formula, symmetry, case, theory, remark, result, measured
chalcopyrite AlCuS2, -, -, "r²SCAN, averaged at 300 K, over all directions", -, average hole effective mass 1.53 mₑ, "hole mass = 1.1 m_e (single crystal, heavy holes, topmost valence band V1, from exciton translation mass 1.0-1.3, exciton reflectivity analysis)"
cubic intermetallic Y3Rh8Ga3, "Pm-3m, no. 221", -, r²SCAN, -, formation energy per atom -0.5 eV/atom, -
orthorhombic Ag2SiTe3, "Imm2, no. 44", -, HSE06, -, formation energy per atom -0.1 eV/atom, -
hexagonal intermetallic BaPd3Al2, "P6/mmm, no. 191", neutral missing Pd atom (V_Pd), r²SCAN with the RPA's correction, -, Pd vacancy formation energy with RPA correction 2.13 eV, -
cubic Li2MgNi3O8 (lithium magnesium nickel oxide), "P4332, no. 212", -, HSE06, -, calculated band gap 3.1 eV, -
cubic LuHO, "F-43m, no. 216", -, HSE06, -, calculated band gap 5.0 eV, -
rhombohedral Co3LiGeO8, "R-3m, no. 166", -, r²SCAN, -, formation energy per atom -1.4 eV/atom, -
rhombohedral Ca7GeNb8F48, "R3m, no. 160", -, r²SCAN, the magnetic order is undecided, total magnetic moment per atom 0.1 μ_B/atom, -
hexagonal Pt6AlSi2 (platinum aluminum silicide), "P-62m, no. 189", -, r²SCAN, -, mass density 15.66 g/cc; signed distance to the hull of all other phases (positive above) 145 meV atom⁻¹; cohesive energy 5.91 eV/atom; density of states at the Fermi energy 0.31 per eV per atom, -
cubic Ba2Sb7I, "P213, no. 198", -, r²SCAN, -, total magnetic moment per atom 0.0 μ_B/atom, -
orthorhombic Rb4Ta5W10N20 (rubidium tantalum tungsten nitride), "Amm2, no. 38", -, r²SCAN, -, cell volume per atom 12 Å³/atom, -
triclinic ordered Ge0.3125Si0.6875, "P1, no. 1", -, "derived from HSE06, and from the study of doping limits (r²SCAN, against HSE06's band edges)", -, doping-limit window width 3.49 eV, -
hexagonal Al2BiO3F3, "P63cm, no. 185", -, r²SCAN+D4, -, G 43 GPa; Young's modulus E 108 GPa, -
rhombohedral HgTiO3 (mercury titanium oxide), "R-3, no. 148", -, r²SCAN+U+rVV10, -, formation energy per atom -2.1 eV/atom, -
monoclinic La8Ni4Br7 (lanthanum nickel bromide), "C2/m, no. 12", -, r²SCAN, -, elongation of the Wulff shape 1.76; ECS flatness 1.34; surface area fraction of the dominant form on the equilibrium crystal shape 37 %; weighted surface energy γ̄ (Wulff shape) 0.39 J/m2; formation energy at a particle size of 5 nm -1.236 eV/atom; equilibrium crystal shape (ECS) sphericity Ψ 0.83, -
tetragonal Pb2TiO4 (lead titanium oxide), "P42/mbc, no. 135", -, r²SCAN, -, weighted surface energy γ̄ (Wulff shape) 0.44 J/m2; surface area fraction of the dominant form on the equilibrium crystal shape 34 %; ECS flatness 1; elongation of the Wulff shape 1.51; equilibrium crystal shape (ECS) sphericity Ψ 0.92; formation energy at a particle size of 5 nm -2.095 eV/atom, -
cubic Li3GdN2 (lithium gadolinium nitride), "Ia-3, no. 206", -, r²SCAN, -, highest magnetic moment on any atom 6.86 μB; saturation magnetisation μ_0M_s 0.00 T; energy of the lowest non-ferromagnetic order relative to the ferromagnetic state -1 meV per magnetic atom, -
trigonal InHf2N3 (indium hafnium nitride), "P-3m1, no. 164", -, r²SCAN, -, cell volume per atom 14 Å³/atom, -
monoclinic intermetallic VRu3, "P21/m, no. 11", -, r²SCAN, -, cell volume per atom 14 Å³/atom, -
hexagonal Ge2WN4, "P63/mmc, no. 194", -, r²SCAN, -, total magnetic moment per atom 0.0 μ_B/atom, -
tetragonal Ta2W9As (tantalum tungsten arsenide), "P4/nmm, no. 129", -, PBEsol, -, incompressibility 266 GPa, -
orthorhombic intermetallic CaPt, "Pnma, no. 62", -, r²SCAN, -, formation energy per atom -0.9 eV/atom, -
YCuS2, Pnma, (101) surface, r²SCAN+rVV10, -, surface formation energy 0.7 J/m2, -
orthorhombic InBe2HgCuTe5, "C2221, no. 20", -, HSE06, -, calculated direct band gap 1.51 eV; calculated band gap including spin-orbit coupling 1.29 eV; mass density 6.18 g/cc; signed distance to the hull of all other phases (positive above) 35 meV atom⁻¹, -